RuPtCuAl (space group F-43m, #216)
functional: r2SCAN
mean carrier speed at the Fermi energy: 3.502 10⁵ m/s

Sr2IrGe (space group R3m, #160)
functional: PBEsol
remark: doubtful
mean carrier speed at the Fermi energy: 3.453 10⁵ m/s